bare Ir(111) slab, surface Ir atom (bonded to 9 Ir, and to C of the adsorbate; 0.1 Å above the adsorbate-free surface's top heavy atom; one of 3 alike) beside intact adsorbed Ir(acac)3, surface coverage 0.63 nm⁻² / r²SCAN ΔSCF on r²SCAN+rVV10 geometries (remark: its lab check passed, but had no case like this) / core-level Ir 4f7/2 binding energy (from the Fermi level, calibrated to one measured line) 60.42 eV / core-level Ir 4f7/2 binding-energy shift (relative to the substrate's own line) -0.39 eV / initial-state part of the Ir 4f7/2 shift (relative to the substrate's own line) -0.52 eV / final-state (screening) part of the Ir 4f7/2 shift (relative to the substrate's own line) 0.13 eV
amorphous InGaO_x (In/Ga = 2/1), O atom (bonded to 4 In; 3.69 Å from the defect) at an O vacancy holding one H (charge +1; as H on metal; the missing O was bonded to 2 In and 1 Ga; nearest metals Ga at 1.9 Å, In at 2.1 Å, In at 2.7 Å, In at 3.3 Å and In at 3.5 Å) / LAK on r²SCAN geometries (remark: such values missed their lab check; a learned potential made the glass; the sign means little, as η is near 1) / quadrupole coupling C_Q of ¹⁷O -1.76 MHz
Mo3Al in Pm-3n, Ge migration by the vacancy mechanism, starting from Ge on Mo's site and a vacancy of Mo, whose lowest pair has Ge moved to Al's site, rich limits set by the pure elements or spontaneous vacancies, ignoring other compounds / RPBE on r²SCAN geometries (remark: the same calculation in r2SCAN missed its lab check; an upper bound; diffusion in real samples may be far faster) / activation energy of diffusion with equilibrium vacancies (Mo-rich) 4.66 eV / activation energy of diffusion with equilibrium vacancies (Al-rich) 4.35 eV
amorphous In-Ga-Zn-O (In:Ga:Zn = 1:3:6), Zn atom (bonded to 4 O; 2.43 Å from the defect) at an O vacancy (charge +2; the missing O was bonded to 1 Ga and 2 Zn; nearest metals Zn at 2.3 Å, Zn at 2.4 Å, Zn at 2.9 Å, Ga at 3.0 Å and Ga at 3.1 Å) / r²SCAN (remark: not checked against measurements; a learned potential made the glass; includes a lasting rearrangement of the glass; without the cell's charged background, about 0.2 eV higher per unit of positive charge; with the core hole its sign may differ) / initial-state Zn 1s binding-energy shift (relative to its element's mean in the defect-free film) 0.57 eV / initial-state Zn 1s binding-energy shift (relative to the same atom without the defect) 0.12 eV